formula; symmetry; system; method; remark; result
uncovered β-Ga2O3 (010) surface; -; ordered monolayer of the phosphonic acid C8H19O3P (R-PO(OH)2 → RPO3H* + H*, R = octyl, H* on a surface anion), 3-molecule cell, 4.37 molecules/nm²; BEEF-vdW on rev-vdW-DF2 geometries; "not checked against measurements; the uncoated surface has a lower, rebuilt form; protons moved, so the layer isn't quite the equation's product"; energy of reaction per attached molecule starting from the unfunctionalised substrate and the gas (negative if downhill) -3.15 eV
Q³ α-cristobalite SiO2(101) surface (4.9 SiOH nm⁻²); -; "band of the O-H stretch of weakly hydrogen-bonded OH bonded to Si (the higher in wavenumber of 2 such; 3 modes per cell) at the reacting site before the step O-H* + HfI4 → O-HfI3* + HI, cell area 1.6 nm²"; r2SCAN+rVV10; not checked against measurements; infrared band strength per cell for out-of-plane polarisation 13 km/mol
EtSH adsorbed on bare WC(0001), ending in W; -; undissociated, 1.14 molecules/nm²; rev-vdW-DF2; "the same calculation in r2SCAN+rVV10 missed its lab check; at best metastable, as a reacted form is lower in r2SCAN+rVV10"; ΔE_ads (negative means binding) -1.72 eV
Si-Si scission by OH⁻(aq) (Si model cluster: SiF3-Si(SiH3)3); -; 3 added explicit waters, c(etchant) = 1 mol/L, along the associative path; ωB97M-V/SMD//B3LYP-D4; "this method missed its lab check; the change with temperature is unreliable"; decadic logarithm of the Eyring–Polanyi rate per bond in s⁻¹ at 80 °C with etchant at 1 mol dm⁻³ 6.0
monoclinic HfO2; P2_1/c; copper in an interstitial position adjacent to a magnesium dopant on a hafnium site, charge +2, spin 1/2, about C1 symmetry, nucleus: O with 1 Cu at 1.81 Å, 2 Hf at 2.17 to 2.27 Å and 1 Mg at 2.23 Å, 2.71 Å from the atom with the most spin; HSE06 hybrid DFT; -; "¹⁷O HFC principal value Aii (lowest in magnitude) -6.46 MHz; ¹⁷O principal hyperfine coupling constant (middle by magnitude) -7.31 MHz; principal component of A(¹⁷O) with the largest absolute value -31.5 MHz; core correction A1c to the ¹⁷O Fermi-contact hyperfine coupling 6.97 MHz"
a-Ga-Zn-O (cation ratio Ga:Zn = 5:1); -; "O atom (bonded to 2 Ga and 1 Zn; 3.46 Å from the defect) at an O vacancy (charge 0; the missing O was bonded to 3 Ga; nearest metals Ga at 1.5 Å, Ga at 1.8 Å, Ga at 2.4 Å, Zn at 3.2 Å and Ga at 3.5 Å)"; HSE06 on r2SCAN geometries; "such values missed their lab check; a learned potential made the glass"; C_Q(¹⁷O) 5.97 MHz
thermally driven ALD of Ni2Al3 on (10-11)-oriented, Al-terminated Ni2Al3 with the pulse sequence [Ni(acac)2] → AlH(CH3)2; -; doses: 10 Pa for 2 s then 100 Pa for 10 s, with 5 s purges, acac: acetylacetonate; a mean-field microkinetic model on rev-vdW-DF2 (worse than guessing on published processes); "this model missed its lab check; the precursor already loosens a ligand as it lands; the model has no sink for the precursor's carbon, so any that stays limits growth; the cycles deposit an excess of the co-reactant's metal, with solid Al2O3 favoured; the co-reactant alone keeps depositing its own metal; not yet steady"; "net Al GPC at 100 °C 75 atoms/nm²; net Ni GPC at 100 °C 0.070 atoms/nm²"
NbN; P-6m2; iron dopant on a niobium site, chemical potentials bounded by the elemental phases or spontaneous vacancy formation, competing compounds not considered; r2SCAN meta-GGA; not checked against measurements; "Fe impurity formation energy in the Nb-rich limit, referenced to bulk Fe 2.78 eV; Fe impurity formation energy in the N-rich limit, referenced to bulk Fe 0.13 eV"
Ta(110) (clean surface); -; "C atom (in C5H12AlO; bonded to H, O and 2 C) of reacted AlMe2(OiPr) (split into C5H12AlO (on Ta) and H (on Ta)), coverage = 0.81/nm2"; r2SCAN+rVV10; other products may be lower; "d(C–H) 1.09 Å; d(C–O) 1.48 Å; smallest bonded C–C distance 1.50 Å; length of the longest carbon–carbon bond 1.51 Å; vertical distance above the highest heavy atom of the adsorbate-free surface 3.1 Å"
hydroxylated α-Al2O3(0001), with 15.3 bridging OH per nm²; -; reaction O-H* + GeF4 → O-GeF3* + HF (first ligand exchange), 1.37 nm² cell; RPBE//r2SCAN+rVV10; not checked against measurements; "pre-reaction adsorption energy (negative = energetically favorable) -0.22 eV; overall reaction energy ΔE (isolated reactants → isolated products) 0.27 eV; final-state energy with the by-product desorbed, referenced to the isolated reactants (best site found) 0.06 eV; energy of reaction with all products still adsorbed, relative to the isolated reactants 0.04 eV; energy cost of releasing the product molecule from the surface into the gas phase 0.23 eV"
GaAs; F-43m; interstitial Ni at the Ga core of the Frank partial of vacancy type, Burgers vector 1/3⟨111⟩, line along ⟨110⟩, fault plane (111), lowest core structure found, one defect per 16.0 Å of line; HSE06 on r2SCAN geometries; "the same calculation in r2SCAN missed its lab check in Si; includes the potential of a charged line, which depends on the cell"; "defect–dislocation interaction energy, attraction counted as positive, Fermi energy 0.1 eV above the valence band edge 1.05 eV; defect–dislocation interaction energy, attraction counted as positive, Fermi energy 1.22 eV above the valence band edge 1.05 eV"
zincblende SiC; -; silver dopant on a silicon site, 3C polytype, charge 0, spin 3/2, about Td symmetry, nucleus: C with 4 Si at 1.88 to 1.89 Å, 4.78 Å from the atom with the most spin, mean of 12 alike; PBEsol on HSE06 geometries; -; "isotropic HFCC for ¹³C 4.65 MHz; ¹³C anisotropic hyperfine parameter b (A∥ = a + 2b) 1.51 MHz; net unpaired spin inside the atomic Voronoi polyhedron 0.041 electrons"